DFT results

HfO$_2$ (polar orthorhombic Pca2₁) doped with Nd on 6.25% of the cation sublattice and charge-balanced by vacancies on 1.56% of O sites, (111) film at -2% biaxial strain, one quasi-random Hf30Nd2O63 cell by r²SCAN+rVV10 => mean polar displacement of the anions from their fluorite sites 0.276 Å
Pca2₁ ZrO$_2$, (011) film at -2% biaxial strain by r²SCAN+rVV10 => mean polar displacement of the anions from their fluorite sites 0.300 Å
ZrO$_2$ (polar orthorhombic Pca2₁) doped with La on 6.25% of the cation sublattice and charge-balanced by vacancies on 1.56% of O sites, (111) film at 0% biaxial strain, one quasi-random Zr30La2O63 cell by r²SCAN+rVV10 => mean polar displacement of the anions from their fluorite sites 0.274 Å, mean in-plane stress (positive if tensile) 0.1 GPa
HfO$_2$ (polar orthorhombic Pca2₁) doped with Y on 6.25% of the cation sublattice and charge-balanced by vacancies on 1.56% of O sites, (111) film at -2% biaxial strain, one quasi-random Hf30Y2O63 cell by r²SCAN+rVV10 => mean polar displacement of the anions from their fluorite sites 0.280 Å